crystal & space group & method & result \\
\hline
HfTi2Sn3B2O9N2 & P312 & r²SCAN & average volume per atom 16.0 A^3/atom \\
Ba3SbN & Cmcm, orthorhombic & r²SCAN & net magnetization 0.00 Bohr magnetons per atom \\